DFT results

Within r2SCAN meta-GGA, monoclinic Cd2AsCl2 in P21/c is found to have a heat of formation of -0.9 eV per atom.
trigonal Au2Sb in P-3m1 was studied in r2SCAN meta-GGA, where its volume per atom equals 22 Å^3/atom.